At the r²SCAN on r²SCAN+rVV10 geometries level, a surface Rh atom (bonded to 9 Rh, and to S of the adsorbate; 0.1 Å above the adsorbate-free surface's top heavy atom; one of 3 alike) beside reacted COS (split into CO (on Rh) and S (on Rh)) on clean Rh(111) (adsorbed at a surface density of 1.01 × 10¹⁴ per cm²) (remark: other products may be lower) shows a ground-state partial charge on Rh from Bader analysis of 0.03 e, a final-state Bader charge of Rh, including the core-hole charge of -0.10 e and a range (max − min) of Rh 3d5/2 shifts over like atoms in the initial-state approximation of 0.06 eV.